{"formula": "Cs2AsP2", "sg": "C2/m", "xc": "DFT-PBEsol", "atomic volume [Å3/atom]": 36.1}
{"formula": "TaPd₂ intermetallic", "sg": "#71", "case": "(010) surface plane, d_slab = 7.7 Å", "xc": "r2SCAN+SOC", "WF [eV]": 4.50}